DFT results

HSE gives C10H16ClN2S4Sb (space group P-1) a calculated band gap of 3.6 eV.
HSE predicts that Pb2Te3 (space group C2/c) has a calculated band gap of 0.8 eV.
HSE gives ZnS (zinc sulfide) (space group P3m1) a calculated band gap of 3.4 eV. Experiment gives ZnS (sphalerite, F-43m) a band gap of 3.6 eV (at Γ).
HSE gives CsTlUCl6 (space group P-31c) a calculated band gap of 3.2 eV.
r²SCAN predicts that ZrMnAs (space group Pnma) has a calculated band gap of 0.0 eV.
r2SCAN+rVV10 gives BaCa2MgTe4 (space group Cmcm) a calculated band gap of 1.7 eV.
HSE gives FeTi3S6 (space group P-31c) a calculated band gap of 0.8 eV.
r²SCAN gives Zr6ON (space group R32) a calculated band gap of 0.0 eV.